First-principles data

Calculations on Nb3Al5 in Pmmm with PET-OMat-S (machine-learned potential) yield a Hill shear modulus of 68.32 GPa and a VRH-averaged elastic modulus E of 174.7 GPa. With PET-MAD-S 1.6 (machine-learned potential), we obtain for SbBP2 in P3m1 an average volume per atom of 18.4 Å^3/atom. With PET-MAD-S 1.6+D3(BJ) (machine-learned potential), we obtain for CuAu-ordered GaAlN2 in P-4m2 (-1.5% uniaxial strain along [001]) an average volume per atom of 10.8 Å^3/atom. Calculations on WMo₃S₈ in Pmm2, No. 25 with GFN1-xTB (tight binding) (remark: doubtful: it relaxed to a cell whose proportions differ from the given one's by over 8%) yield a reciprocal of the direction-averaged inverse hole effective mass of 0.942 m0.